Computed values

ZnCoMn2 [P4mm, #99]; DFT (r2SCAN); magnetisation: 0.23 T; spin polarisation at Fermi level: 25 %
NbVMnNi9 [R3m]; DFT (r2SCAN); magnetisation: 0.44 T; spin polarisation at Fermi level: 68 %